First-principles data

PET-MAD-S 1.6 (machine-learned potential) run on CN5Ti6 in P-3m1, trigonal finished: B_0 = 252 GPa
PET-OMAD-S (machine-learned potential) run on Ag3Hg in Pm-3m, cubic finished: B_0 = 111 GPa
PBEsol run on Pb2ZrTiO6 in P4/mmm finished: B_0 = 179 GPa [observed: PbZr0.5Ti0.5O3 (alloy): bulk modulus 76 GPa (ceramic, sample possibly porous)]
PET-OMat-S (machine-learned potential) run on ThCu4Al8 in I4/mmm finished: B_0 = 101 GPa
MACE-MPA-0 (machine-learned potential) run on Mg4SSe3 in Pm-3m, cubic finished: B_0 = 63 GPa
PET-OMat-S (machine-learned potential) run on Mn3Rh3Sn2 in P4mm, tetragonal finished: B_0 = 96 GPa
r2SCAN+rVV10 run on wurtzite boron monophosphide finished: B_0 = 173 GPa [observed: BP (F-43m): bulk modulus 173 GPa]
PET-OMAD-S (machine-learned potential) run on BiHf2Pb2Sr2 in Cc, monoclinic finished: B_0 = 45 GPa
SevenNet-l3i5 (machine-learned potential) run on CsO6SeTe in Imma, orthorhombic finished: B_0 = 101 GPa
PET-OMat-S (machine-learned potential) run on Al2NP in R3m, rhombohedral finished: B_0 = 110 GPa
MACE-MPA-0 (machine-learned potential) run on AgIrMo4Pt2 in Pmm2, orthorhombic finished: B_0 = 270 GPa
PBEsol run on La2Mn2O7 in Fd-3m, cubic, lattice parameters set to Y2Mn2O7 values finished: B_0 = 290 GPa
PBE+D3(BJ) run on MoSSe in P-6m2 finished: B_0 = 59 GPa
PET-OMAD-S (machine-learned potential) run on BiN4Sc3 in C2/m, monoclinic finished: B_0 = 169 GPa
MACE-MPA-0 (machine-learned potential) run on As2Ga3P in Imm2, orthorhombic, lattice parameters set to In3PAs2 values finished: B_0 = 18 GPa
PET-OMat-S (machine-learned potential) run on InPdSn2 in P-3m1, trigonal finished: B_0 = 53 GPa